First-principles data

CsAgTe in R3̄, rhombohedral
functional: r²SCAN+rVV10
cell volume per atom: 39.7 Å³/atom

YbPdAuIn in F4̄3m, cubic
functional: DFT (PBEsol)
ΔHf: -0.67 eV per atom

Y₆Ni₂₃ in Fm3̄m, cubic
functional: r2SCAN meta-GGA
highest magnetic moment on any atom: 0.58 μB
magnetization: 0.19 T
absolute DOS spin polarization at EF: 49 %
magnetic energy difference ΔE = E_other − EFM (lowest-energy other order): 12 meV per magnetic atom

InS in P6̄m2, hexagonal
functional: rev-vdW-DF2
net spin moment: 0.00 μB/atom

Ba₅Ta₂O₁₀ in C2, monoclinic
functional: r2SCAN meta-GGA
ΔHf: -3.17 eV per atom

Li₄Fe₃CrO₈ in P4̄m2, tetragonal
functional: r²SCAN+U
highest magnetic moment on any atom: 3.95 μB
magnetization: 0.00 T
magnetic energy difference ΔE = E_other − EFM (lowest-energy other order): -155 meV per magnetic atom

Mg5Al2Te8 in I-4m2, (100) surface
functional: r²SCAN+rVV10
ionization potential: 5.67 eV

FeCo₂Si₃ in P2₁2₁2₁, orthorhombic, (010) surface
functional: r2SCAN meta-GGA
WF: 4.55 eV